First-principles data

InGaZnO4 (space group R3m) doped with 3.1×10²¹ cm⁻³ Zr on 25% of the In sites, Ga/Zn layer-ordered crystal, periodic neutral dopants, pristine r2SCAN cell, no SOC by HSE06 on r2SCAN geometries (remark: this method missed its lab check) => rise of the absorption edge (undoped host with as many electrons in rigid bands) 2.012 eV, optical effective mass (undoped host with as many electrons in rigid bands) 0.637 m_e, unscreened plasma energy (undoped host with as many electrons in rigid bands) 2.58 eV
SiCl2CH3(a) → CH3(a) + SiCl2(a) on the iridium (111) surface by optB88-vdW//rev-vdW-DF2 (remark: the same calculation in rev-vdW-DF2 missed its lab check) => activation barrier from the adsorbed reactant 0.74 eV